First-principles data

transition-state theory on r2SCAN+rVV10 predicts that CF3COOH adsorbed on methylated amorphous SiO2 with 2.8 × 10¹⁴ Si-CH3/cm² and 1.4 × 10¹⁴ OH/cm² (SiOCH model) (A = 1.45 nm², P = 10 Pa) (remark: not checked against measurements; one patch of a glass that a learned potential made; the slab may have a lower form) has a log10 of the equilibrium fractional coverage by the intact molecule, ignoring reactions (250 °C) of -6.1.
transition-state theory on HSE06-D3(BJ)//r2SCAN+rVV10 gives tetrakis(dimethylamido)hafnium adsorbed on a full inhibitor layer of hexafluoroacetylacetone (enol) (bound by Hhfac + NH2* → C5HO2F6* + NH3; 1.7 per nm²) on amorphous Si3N4 with 4.3 NH2 and 4.3 NH per 100 Å² of surface (A = 1.16 nm², P = 10 Pa) (remark: not checked against measurements; one patch of a glass that a learned potential made; the slab has a lower form; with estimated vibrations) a log10 of the equilibrium fractional coverage by the intact molecule, ignoring reactions (250 °C) of -10.4.
transition-state theory on ωB97M-V//r2SCAN+rVV10 gives tricarbonyl(trimethylenemethane)ruthenium adsorbed on a full inhibitor layer of bis(dimethylamino)dimethylsilane (bound by SiMe2(NMe2)2 + H* → SiC4H12N* + C2H7N; 1.8 per nm²), less one molecule per cell, on amorphous Al2O3 with 7.2 OH per nm² (1.11 nm² cell, gas at 10 Pa) (remark: not checked against measurements; one patch of a glass that a learned potential made; the slab has a lower form; with estimated vibrations) a log10 of the equilibrium fractional coverage by the intact molecule, ignoring reactions (250 °C) of -6.1.
transition-state theory on optB88-vdW//r2SCAN+rVV10 gives tricarbonyl(trimethylenemethane)ruthenium adsorbed on a full inhibitor layer of trimethoxy(propyl)silane (bound by Si(nPr)(OMe)3 → SiC5H13O2* + CH2O* + ½ H2; 2.0 per nm²) on bare W(110) (1.48 nm² cell, gas at 10 Pa) (remark: not checked against measurements; with estimated vibrations) a log10 of the equilibrium fractional coverage by the intact molecule, ignoring reactions (250 °C) of -6.3.
transition-state theory on r2SCAN+rVV10 predicts that methoxo(methyl)bis(methylcyclopentadienyl)hafnium adsorbed on a full inhibitor layer of acetylacetone (enol) (bound by Hacac → C5H7O2* + ½ H2; 2.5 per nm²), less one molecule per cell, on clean Ru(0001) (A = 1.57 nm², P = 10 Pa) (remark: not checked against measurements; with estimated vibrations) has a log10 of the equilibrium fractional coverage by the intact molecule, ignoring reactions (250 °C) of -3.3.
transition-state theory on ωB97M-V//r2SCAN+rVV10 gives 3-hexyne adsorbed on amorphous HfO2 surface bearing 6.7 OH groups per nm² (A = 1.19 nm², P = 10 Pa) (remark: not checked against measurements; one patch of a glass that a learned potential made) a log10 of the equilibrium fractional coverage by the intact molecule, ignoring reactions (250 °C) of -3.6.
transition-state theory on r2SCAN+rVV10 gives tricarbonyl(trimethylenemethane)ruthenium adsorbed on a full inhibitor layer of acetylacetone (enol) (bound by Hacac → C5H7O2* + ½ H2; 3.3 per nm²) on clean Mo(110) (A = 1.54 nm², P = 10 Pa) (remark: not checked against measurements; with estimated vibrations) a log10 of the equilibrium fractional coverage by the intact molecule, ignoring reactions (250 °C) of -9.2.
transition-state theory on optB88-vdW//r2SCAN+rVV10 gives (cyclopentadienyl)tris(dimethylamido)hafnium adsorbed on a full inhibitor layer of acetylacetone (enol) (bound by Hacac → C5H7O2* + ½ H2; 2.7 per nm²) on clean Cu(111) (A = 1.48 nm², P = 10 Pa) (remark: not checked against measurements; the inhibitors move aside, over an unknown barrier; with estimated vibrations) a log10 of the equilibrium fractional coverage by the intact molecule, ignoring reactions (250 °C) of -6.3.